Calculated properties

At the DFT-r2SCAN level, a Ga atom (bonded to 4 O; 2.84 Å from the defect) at an O vacancy (charge 0; the missing O was bonded to 2 In and 1 Ga; nearest metals Ga at 1.5 Å, In at 1.7 Å, In at 2.5 Å, Ga at 2.8 Å and Zn at 3.1 Å) in a-In–Ga–Zn–O with cation ratio In:Ga:Zn = 2:3:1 (remark: such values missed their lab check; a learned potential made the glass) shows a ⁷¹Ga quadrupolar coupling constant C_Q of -5.0 MHz and an electric field gradient asymmetry parameter of 0.80.
According to LC-ωPBE-D3(BJ)/SMD//B3LYP-D4 with no outer waters, the aqueous conversion of [Mg(C6H5O7)(OH)(H2O)2]²⁻ (octahedral, singlet, ligand bound by 1 alcohol OH and 2 carboxyl O, protonated at coordinated alcohol O) to [Mg(C6H5O7)(OH)(H2O)]²⁻ (trigonal bipyramidal, singlet, ligand bound by 1 alcohol OH and 2 carboxyl O, protonated at coordinated alcohol O) (balanced by liquid water; ligand, in any protonation state: citrate) (remark: not checked against measurements) has a standard Gibbs energy change at 25 °C of 3.6 kJ/mol.
At the HSE06 on r2SCAN geometries level, an O atom (bonded to 2 In and 2 Zn; 3.83 Å from the defect) at an O vacancy (charge +2; the missing O was bonded to 2 In and 2 Zn; nearest metals In at 2.2 Å, Zn at 2.2 Å, In at 2.3 Å, Zn at 2.8 Å and Zn at 3.4 Å) in amorphous In-Zn mixed oxide with a molar In-to-Zn ratio of 1:2 (remark: such values missed their lab check; a learned potential made the glass) shows an electric quadrupole coupling constant C_Q of the O-17 nucleus of 1.66 MHz.
At the ωB97M-V/C-PCM//B3LYP-D4 level, HF-mediated V–O bond scission in the V₂O₅ model cluster VO(OH)₂-OVO(OH)₂ in water (3 additional explicit waters, etchant concentration 1 mol/L, via initial coordination of the entering group to the metal) (remark: this method missed its lab check; includes the metal's uptake of water; the metal may hold too few waters; forms with a further bridge, which can be much lower, were left out) shows a relative Gibbs energy of the pre-reactive complex (25 °C, separated reactants as zero) of 33.0 kJ/mol, a relative Gibbs energy of intermediate 1 (bond intact, new group other than H2O on the metal center, 25 °C, separated reactants = 0) of 6.7 kJ/mol, a Gibbs energy ΔG of transition state 2 (transfer of hydrogen) relative to the infinitely separated reactants at 25 °C of 67.9 kJ/mol, a ΔG of the second intermediate vs. separated reactants (bond intact, new ligand other than H2O on the metal, 25 °C) of 38.0 kJ/mol and a free energy at 25 °C of the third activated complex (cleavage of the V-O bond) with the separated reactants taken as zero of 51.1 kJ/mol.
According to r2SCAN ΔSCF on r2SCAN+rVV10 geometries, a surface Hf atom (bonded to 6 O, and to N of the adsorbate; 1.0 Å below the adsorbate-free surface's top heavy atom) beside intact adsorbed HfCp(NMe2)3 on surface-hydroxylated m-HfO₂(001) (7.6 OH_br/nm²) (areal coverage of 0.95 per square nanometer) (remark: its lab check passed, but had no case like this; partly dissociated, with a bond stretched by over 18%; at best metastable, as a reacted form is lower; less sure for a transition metal in a compound) has a Hf 4f7/2 binding energy shift relative to the substrate peak of 0.04 eV, an initial-state contribution to the Hf 4f7/2 core-level shift relative to the substrate peak of 0.05 eV and a screening component of the substrate-referenced hafnium 4f7/2 binding-energy shift of -0.01 eV.
According to HSE06-D3(BJ)//r2SCAN+rVV10, the etch step (*Si)(*SiH)SiF2 + HF(g) + NH3(g) → (*Si)SiF3 + *SiH2 + NH3(g) (HF breaking the Si-Si chain bond, with NH3 as the proton's relay; once the site has reacted with 1 HF) on H-covered Si(110) with one adatom bound to each topmost Si (1.25 nm² slab model) (remark: r2SCAN+rVV10 missed its lab check on barriers) has an E(TS) − E(adsorbed reactants) of 0.94 eV.
According to DFT-HSE06, Hf incorporated on the Al sublattice next to the O vacancy in corundum (aluminium oxide) (charge -1, spin 1, about C1 symmetry, nucleus: Hf with 5 O at 2.09 to 2.40 Å, part of the defect and with the most spin) (remark: hardly checked against measurements for such a metal; the ground state is unsure; the orbital term is left out, and may be large; the isotropic part lacks core polarization) has an A_iso(¹⁷⁷Hf) of 12.9 MHz and a ¹⁷⁷Hf dipolar HFC A_dip (A∥ = A_iso + 2A_dip) of 1.40 MHz.
According to DD-PBE0, F on O's site in amorphous In-Ga-Zn oxide (In:Ga:Zn = 1:1:2) (at an O site originally bonded to Ga at 1.79 Å, Ga at 1.85 Å, Zn at 1.94 Å) (remark: a learned potential made the glass; not checked against measurements; one site in one model; one of its charges may have a lower form; it settled at another place or with other bonds) has a trap depth Ec − Et (+1/-1) of -0.41 eV.
At the r2SCAN on HSE06 geometries level, Al on Si's site next to P on Si's site in HfSiO4 in I41/amd (charge +1, spin 1/2, about Cs symmetry, nucleus: Hf with 8 O at 2.10 to 2.33 Å, 2.33 Å from the atom with the most spin) (remark: the isotropic part lacks core polarization) shows an A_iso(¹⁷⁷Hf) of -9.98 MHz and a ¹⁷⁷Hf dipolar HFC A_dip (A∥ = A_iso + 2A_dip) of -0.53 MHz.
At the r2SCAN ΔSCF on r2SCAN+rVV10 geometries level, a C atom (bonded to N and 2 C; one of 2 alike) of intact adsorbed benzotriazole on Mo(110) with half a monolayer of O adsorbed at three-fold hollows in a (2×1) pattern (areal coverage of 0.89 per square nanometer) (remark: not checked against measurements) shows a core-level C 1s binding-energy shift (relative to C bonded to N and 2 C in gaseous benzotriazole, a mean over 2 such atoms, after adding the adsorbate-free surface's work function) of -0.74 eV, an initial-state part of the C 1s shift (relative to C bonded to N and 2 C in gaseous benzotriazole, a mean over 2 such atoms, after adding the adsorbate-free surface's work function) of 1.73 eV and a final-state (screening) part of the C 1s shift (relative to C bonded to N and 2 C in gaseous benzotriazole, a mean over 2 such atoms, after adding the adsorbate-free surface's work function) of -2.47 eV.
According to r2SCAN on HSE06 geometries, Sc incorporated on the Al sublattice next to Y incorporated on the Al sublattice in aluminium nitride (AlN) (charge -1, spin 1/2, about C1 symmetry, nucleus: Al with 4 N at 1.87 to 1.90 Å, 5.31 Å from the atom with the most spin) has an e²qQ/h of ²⁷Al of 2.31 MHz and a spin density integrated over the atom's Voronoi cell of 0.008 electrons.
At the DFT-HSE06 level, La on Zr's site next to Ti on Zr's site in monoclinic ZrO2 in P21/c (charge -2, spin 1/2, about C1 symmetry, nucleus: O with 1 Ti at 1.92 Å, 1 Zr at 2.05 Å and 1 La at 2.27 Å, 1.92 Å from the atom with the most spin) shows a p-projected spin magnetization within the atom's PAW sphere of -0.003 electrons.
According to r2SCAN+rVV10, the etch step (*N)2(*NH)Si(OCH3) + HCl(g) → (*N)2(*NH)SiCl + CH3OH(g) (HCl replacing OCH3) on β-Si3N4(0001) with 6.0 NH2 and 6.0 NH per nm² (1.50 nm² cell) (remark: a proton is already shared or passed in the adsorbed state; the saddle may be that of another motion) has a barrier ZPE correction (referenced to the adsorbed initial state) of -0.04 eV.
According to DFT-HSE06, Zn incorporated on the Ga sublattice next to the P vacancy in gallium monophosphide (GaP) (lowest-energy configuration for each charge state) (remark: not checked against measurements) has a trap level Et − Ev (0/-1) of 1.56 eV, a dε(0/-1)/dP, referenced to the VBM of -27 meV/GPa and a pressure coefficient of the depth of the (0/-1) charge transition level below the conduction band edge of 7 meV/GPa.
According to PBEsol at r2SCAN's lattice, B on Mg's site next to F on O's site in MgO in Fm-3m (charge +2, Cs symmetry) has an interatomic distance d_B–O from the defect B, averaged over 3 adjacent O atoms of 1.411 Å and an interatomic distance d_F–Mg from the defect F, averaged over 3 adjacent Mg atoms of 2.115 Å.
According to rev-vdW-DF2, the reaction Al(CH3)3* → Al(CH3)2* + CH3* on Al/Ni-terminated NiAl(110) precovered with 1.2 dmap per nm² (1.64 nm² cell, dmap: 1-dimethylamino-2-propoxide) (remark: this method missed its lab check on clean surfaces' barriers; counts from the reactant's rearranged layer; the top may be too high, as its layer is in a higher form than the reactant's; the search may have missed a lower arrangement of the layer) has a TS energy vs. gas-phase reactant of -0.58 eV.
At the PBEsol ΔSCF on r2SCAN+rVV10 geometries level, a C atom (in C2H6Al; bonded to 3 H and Al; one of 2 alike) of the adsorbed product of the step AlMe3 → AlMe2* + Me* on adsorbate-free Ge(100) with buckled Ge-Ge dimers in a p(2×2) arrangement (areal coverage of 0.78 per square nanometer) (remark: not checked against measurements; the product may have lower forms) shows a C 1s binding energy shift relative to C bonded to 3 H and Al in gas-phase trimethylaluminum of -1.72 eV.
According to B3LYP-D4/C-PCM, the second transition state in the aqueous cleavage of the Si-O bond of Si(OH)3-OB(OH)3⁻ (a cluster model of borosilicate glass) by two HF (3 further explicit waters, etchant at 1 mol/L, its parts already together, associative path; at this point: H transfer) has an interatomic distance r(Si-O) for the bond to the departing group of 1.702 Å and an imaginary frequency magnitude of 519 cm-1.
At the r2SCAN+rVV10 level, a surface Pt atom (bonded to 9 Pt, and to Co of the adsorbate; level with the adsorbate-free surface's top heavy atom) beside the adsorbed product of the step CoCp(CO)2 → Co(C5H5)(CO)* + CO* on bare Pt(111) (coverage 0.94 per nm²) (remark: not fully relaxed in its magnetic state; the product may have lower forms) shows a shortest Pt–Pt bond of 2.73 Å, a d_max(Pt–Pt) of 2.91 Å and a d(Pt–Co_ads) of 2.49 Å.
At the r2SCAN+rVV10 level, the band of the Si-O stretch of OH bonded to Si (mixed with the motion of the slab's own bonds; 2 modes per cell) at the reacting site before the step O-SiH2I* + H2O → O-SiH2(OH)* + HI (earlier: SiH2I2 binds at O-H and loses I as HI) on α-cristobalite SiO2(101) with 4.9 single silanols per nm² (1.6 nm² cell) (remark: such values missed their lab check in r2SCAN+rVV10) shows a position of the band's lowest-lying mode in the harmonic approximation of 940 cm-1, a highest harmonic normal-mode frequency within the band of 962 cm-1, a harmonic wavenumber ν̃ probed by a surface-normal electric field of 944 cm-1 and a harmonic vibrational frequency (E ∥ surface) of 950 cm-1.
According to r2SCAN on r2SCAN+rVV10 geometries, the reaction Si-O + CH3OH → Si-OCH3 + H-O of one molecule with one Si-O bond in low-k organosilicate glass (SiCOH) with a 1:3 CH3:Si ratio (Si₃₀C₁₀O₅₅H₃₀ supercell) (site selected as typical, Si–O distance 1.6 Å, first shell of 4 O for the attacked Si and 2 Si for the leaving O, Si–O–Si = 147°) (remark: barely checked against measurements; the glass is a bond-switching model; probably about 0.2 eV too low, to judge by coupled cluster on molecules; leaves out any barrier to the bond's final parting) has an ETS (vs. free gas + empty glass) of 2.02 eV and an activation barrier ΔE‡ referenced to the molecule's most stable precursor state at the bond of 2.07 eV.
According to G0W0@ωB97X-D3(BJ)//ωB97X-D3(BJ), gaseous SeMe(tBu) (name: (tert-butyl)(methyl)selenium) has an electron binding energy of occupied level 7, numbered downward from the highest with degenerate levels taken together of 14.3 eV, an electron binding energy of occupied level 8, numbered downward from the highest with degenerate levels taken together of 14.8 eV, an electron binding energy of occupied level 9, numbered downward from the highest with degenerate levels taken together of 15.3 eV, an electron binding energy of occupied level 10, numbered downward from the highest with degenerate levels taken together of 15.7 eV and an electron binding energy of occupied level 11, numbered downward from the highest with degenerate levels taken together of 17.8 eV.
At the LAK on r2SCAN geometries level, an O atom (bonded to 4 Zn; 2.65 Å from the defect) at interstitial H (charge -1; as a hydroxyl; nearest metals Zn at 2.4 Å, Zn at 2.4 Å, Zn at 2.6 Å, Zn at 2.8 Å and In at 2.9 Å) in amorphous In-Zn mixed oxide with a molar In-to-Zn ratio of 1:5 (remark: such values missed their lab check; a learned potential made the glass; it may ionize in a larger cell; metals trap two of the electrons, and in HSE06 such forms are almost never as stable as charge +1) shows an electric quadrupole coupling constant C_Q of the O-17 nucleus of -3.13 MHz.
At the r2SCAN+rVV10 level, one H2 molecule in a-SnO₂ (at the minimum-energy site of one simulation cell, centre 2.42 Å from the closest atom of the guest-free glass, closest contact H···O = 2.08 Å) (remark: not checked against measurements; a learned potential made the glass; for the intact gas, which may also react with the glass) shows a gas insertion energy E_ins (w.r.t. the free gas, negative for binding) of 0.08 eV and a zero-point vibrational energy (ZPVE) correction to the solution energy of 0.12 eV.